{"formula": "tristrontium tungstate", "sg": "Fm-3m", "case": "external pressure of 3 GPa", "xc": "PBE0@PBE", "computed minimum direct energy gap [eV]": 5.364}